Simulation summary

Crystal; Space group; Case; Theory; Remark; Result
pair of neutral Ge and Hf atoms in vacuum; -; lowest unrestricted SCF solution located; scalar-relativistic r2SCAN; -; net number of unpaired spins (2.2 Å apart) 0.00
amorphous In-Ga-Zn-O (In:Ga:Zn = 2:3:1); -; "Ga atom (bonded to 4 O; 3.15 Å from the defect) at interstitial H (charge -1; as H on metal; nearest metals Zn at 1.6 Å, Ga at 2.6 Å, Ga at 2.7 Å, Ga at 3.1 Å and Ga at 3.1 Å)"; HSE06 on r2SCAN geometries; "such values missed their lab check; a learned potential made the glass; usually not the lowest form at this charge"; quadrupole coupling C_Q of ⁷¹Ga -19.8 MHz
gaseous SiCl3N(C(CH3)(NCH(CH3)2))(CH(CH3)2); -; 10 Pa in 100 Pa of N2; unimolecular rate theory on r2SCAN-D4//PBE0-D3(BJ); "the same calculation in ωB97M-V missed its lab check on main-group rates; faster routes may be missing"; "log10 of the total one-step unimolecular decomposition rate in s⁻¹ (100 °C) -14.9; log10 of the total one-step unimolecular decomposition rate in s⁻¹ (200 °C) -8.9; log10 of the total one-step unimolecular decomposition rate in s⁻¹ (300 °C) -4.8; log10 of the total one-step unimolecular decomposition rate in s⁻¹ (400 °C) -1.3; temperature at which the total one-step unimolecular decomposition rate reaches 0.01 s⁻¹ 375 °C"
Al₂Lu; Fd-3m, #227; random substitution of lutetium by aluminum, defect-to-lattice-site ratio 5.9:100, corresponding to 18% of the lutetium positions; DFT-PBEsol; -; density of states at the Fermi level 0.55 states/(eV atom)
hydrogen interstitial (H_i) in amorphous In-Ga oxide with In:Ga = 1:1; -; 180-atom supercell, sample 4; HISS; "a learned potential made the glass; not checked against measurements"; "transition level below conduction band (+1/-1, between each charge's most stable site, counting only the hydride at -1) -0.57 eV; transition level below conduction band (+1/-1, between each charge's most stable site) -0.01 eV"
bare buckled-dimer Si(100), p(2×2) cell, following hydrogen adsorption to 6.8 × 10¹⁴ cm⁻²; -; reaction 1/2 H2(g) → H(surface), simulation cell with a 1.18 nm² cross-section parallel to the surface; HSE06//r2SCAN+rVV10; r2SCAN+rVV10 missed its lab check on metals; "mean reaction energy (from zero up to this coverage) -1.09 eV; mean reaction energy (from 5.1 per nm² up to this coverage) -1.12 eV"
dissociative electron attachment to gas-phase SnFI₃ yielding SnI₃⁻ + F; -; -; CCSD(T)//ωB97X-D3(BJ); not checked against measurements; thermochemical threshold energy at 0 K 0.63 eV
amorphous InGaZnO4 of low density (4.75 g/cm³); -; 24 Zn atoms, defect-free, quenched sample 2; HSE06 on r2SCAN geometries; "such values missed their lab check; a learned potential made the glass"; "mean size of the quadrupole coupling C_Q of ⁶⁷Zn (over all) 29.6 MHz; mean size of the quadrupole coupling C_Q of ⁶⁷Zn (over the 4 bonded to 3 O) 53.0 MHz; mean size of the quadrupole coupling C_Q of ⁶⁷Zn (over the 18 bonded to 4 O) 25.1 MHz"